At the r²SCAN level, RbCa2Ta3O10 (P4/mmm) shows an electron effective mass m* of 0.44 m_0.
At the r²SCAN level, Pt2 Rh1 Ti1 (P4/mmm, no. 123) shows a total solar absorptance of a smooth, flat surface of 38 %, a negative of the ratio of the real to the imaginary part of the permittivity at 633 nm of 0.00, a reflectivity R(λ = 633 nm) of 64 %, a visible light transmittance of a film 10 nm thick of 8 %, a reflectance contrast between polarisations at 633 nm of 0 points and a mean imaginary relative permittivity ε″ due to interband transitions in the 800–2500 nm range of 31.3.